Computed values

According to DFT (r2SCAN), Li6CoB4O10 (P-1) has a magnetic moment per atom of 0.14 μ_B/atom. At the hybrid DFT (HSE06) level, grattarolaite (Fe3PO7) (R3m) (remark: not the ground state) shows a magnetic moment per atom of 1.36 μ_B/atom. At the PBE+U level, Ag3Fe2TaO6 (C2/m) shows a magnetic moment per atom of 0.00 μ_B/atom. According to WC, MnFePtNi (Pmmm) (+0.8% isotropic strain within the (010) plane) has a magnetic moment per atom of 1.75 μ_B/atom. At the DFT-PBE level, Mn3ZnN (Pm-3m) (remark: not the ground state) shows a magnetic moment per atom of 0.83 μ_B/atom. According to DFT-PBE, FeCoB2 (Pmn21) (-1% isotropic strain within the (010) plane) has a magnetic moment per atom of 0.29 μ_B/atom. Measurements on unstrained Cu2MnSn (Fm-3m) find a saturation moment per atom of 1.02 μB. At the optB88-vdW level, Cu2MnSn (Cmcm) (-2.25% isotropic strain within the (100) plane) shows a magnetic moment per atom of 0.86 μ_B/atom. According to PBE+D3(BJ), NdOI (P4/nmm) has a magnetic moment per atom of 1.00 μ_B/atom. According to PBE+U, Gd2Ag2In (P4/mbm) has a magnetic moment per atom of 3.03 μ_B/atom. According to AM05, Co4FePt3 (I4/mmm) (+3% isotropic strain within the (001) plane) has a magnetic moment per atom of 1.37 μ_B/atom. According to DFT (r2SCAN), TiSTe (P-6m2) has a magnetic moment per atom of 0.03 μ_B/atom. At the DFT (r2SCAN) level, PrSmO3 (P3m1) shows a magnetic moment per atom of 1.40 μ_B/atom. At the PBE+U level, MgMn8O13 (R-3) shows a magnetic moment per atom of 1.46 μ_B/atom. At the DFT-PBE level, FeRuCo3Ni3 (P-4m2) shows a magnetic moment per atom of 1.28 μ_B/atom. According to DFT-PBEsol, Co2Ru2GeSi3 (Pm) has a magnetic moment per atom of 0.13 μ_B/atom. According to PBE+U, Ni3Fe2GeO8 (P63mc) has a magnetic moment per atom of 0.29 μ_B/atom. At the DFT-PBE level, PbMnTe2 (C2/m) shows a magnetic moment per atom of 0.00 μ_B/atom. At the DFT-PBE level, Pb2TiMnO6 (P4/mmm) (-1% isotropic strain within the (001) plane) shows a magnetic moment per atom of 0.30 μ_B/atom. At the DFT-PBEsol level, MnCoB (Pnma) (remark: not the ground state) shows a magnetic moment per atom of 0.37 μ_B/atom. In experiments on Fe (Im-3m), the saturation moment per atom is 2.22 μB (ground state). At the PW91 level, bcc Fe shows a magnetic moment per atom of 2.16 μ_B/atom. At the DFT-PBEsol level, PbFe2ZrO6 (R3) (uniaxially strained by +2% along [0001]) shows a magnetic moment per atom of 0.00 μ_B/atom. According to AM05, MgCr4O8 (F-43m) (spins ferromagnetic) has a magnetic moment per atom of 0.77 μ_B/atom. At the DFT-PBE level, Cr3Ge (Pm-3n) (on the lattice of Cr3Si) shows a magnetic moment per atom of 0.00 μ_B/atom. According to hybrid DFT (HSE06), Sn2HfRuO6 (P4/mmm) (at 16 GPa) has a magnetic moment per atom of 0.20 μ_B/atom. At the DFT (r2SCAN) level, NaFeTi2F11 (C2/m) shows a magnetic moment per atom of 0.27 μ_B/atom. At the DFT-PBE level, K2LiOs2O6 (R-3) shows a magnetic moment per atom of 0.09 μ_B/atom. At the PBE+U level, InFeO2 (Fddd) shows a magnetic moment per atom of 0.00 μ_B/atom. Experiment gives Ni (Fm-3m) a saturation moment per atom of 0.6 μB (fcc). At the SCAN level, Ni (Fm-3m) shows a magnetic moment per atom of 0.79 μ_B/atom. Experiment gives BiFeO3 (perovskite) a saturation moment per atom of 0.01 μB (in a saturating field, 5 K, weak ferromagnetism of canted antiferromagnet, epitaxial film, SQUID magnetometry). At the DFT (r2SCAN) level, rhombohedral BiFeO3 (R3c) (uniaxially strained by +1.6% along [0001]) (remark: not the ground state) shows a magnetic moment per atom of 1.00 μ_B/atom. At the DFT-PBE level, Sr2ZrRuO6 (I4/m) (-2.4% (100) biaxial strain, out-of-plane dimension fixed) shows a magnetic moment per atom of 0.20 μ_B/atom. At the DFT (r2SCAN) level, ZrW4Ti3Si8 (Pm) (+1.5% uniaxial strain along [100], other dimensions held) shows a magnetic moment per atom of 0.02 μ_B/atom. At the DFT (r2SCAN) level, K2VTa6O18 (C2/m) shows a magnetic moment per atom of 0.04 μ_B/atom.